First-principles data

- CoS2 (Pa-3), neutral S vacancy, S-rich: DFT (r2SCAN) formation energy 1.5 eV
- orthorhombic BaTa2O6 (barium metatantalate) (Pbam), neutral barium vacancy, Ba-rich: DFT (r2SCAN) formation energy 10.5 eV